Computed values

According to HSEsol, the (010) face of orthorhombic TiV6Mo5 (Cmmm) (6.5 Å film) has an electronic DOS in a window of about ±0.2 eV centered on the Fermi energy of 0.924 states/eV per atom. At the r2SCAN level, the (110) surface of Hf2NiAg3 (P4mm) (7.2 Å film) shows an electronic DOS in a window of about ±0.2 eV centered on the Fermi energy of 0.609 states/eV per atom. According to AM05, the (110) face of tetragonal RuNiCuAl2 (I4mm) (4.2 Å film) has an electronic DOS in a window of about ±0.2 eV centered on the Fermi energy of 0.947 states/eV per atom. According to HSE12s, the (001) face of tetragonal AuCu3Al2 (I4_1/amd) (17.2 Å film) has an electronic DOS in a window of about ±0.2 eV centered on the Fermi energy of 0.241 states/eV per atom.